Simulation summary

## diamond cubic Si (Fd-3m), vanadium (V, which isn't a vacancy) on Si's site, with the pure elements as reservoirs
DFT-HSE06 results
remark: not converged with the cell's size; a hybrid suits this metal reservoir poorly; not checked against measurements
formation energy in the 0 charge state with the Fermi level at the valence band maximum: 2.23 eV